DFT results

formula  space group  method  result
Na(110) [Im-3m]/PdGe(101) [Pnma] stack  -  r2SCAN+rVV10  ideal work of separation 1.47 J/m²; minimum interfacial distance 2.82 Å; work function difference (Na minus PdGe) -1.98 eV
Sc2NiAl8  P4/mmm  r2SCAN meta-GGA  mean atomic volume 16.4 Å^3/atom